Computed values

Calculations on orthorhombic W3ReS8 (Pmm2) (uniaxially strained by -2.4% along [001]) with PBE+D3(BJ) yield a DOS near E_F (about ±0.4 eV) of 0.233 states/eV per atom, a strain energy per atom of 6.561 meV/atom and an applied uniaxial stress (σ > 0 for tension) of -5.171 GPa. Calculations on monoclinic ZrMoO4 (P21) (uniaxially strained by +3% along [001]) with PBEsol yield a DOS near E_F (about ±0.4 eV) of 0.361 states/eV per atom, a strain energy per atom of 6.358 meV/atom and an applied uniaxial stress (σ > 0 for tension) of 6.652 GPa. With SCAN, we obtain for monoclinic HfZr5C3N3 (Cm) a DOS near E_F (about ±0.4 eV) of 0.227 states/eV per atom. With optB86b-vdW, we obtain for trigonal platinum diantimonide (P31m) (using the PtBi2 cell parameters) a DOS near E_F (about ±0.4 eV) of 0.440 states/eV per atom.